Q: What does r2SCAN+D3(BJ) give for AlInGa₆As₈ in Pm (remark: doubtful: it includes the strain energy of another functional's geometry)?
A: The energy of mixing from InGa3As4 and AlGa3As4 in the R3m structure is -1.823 meV/atom.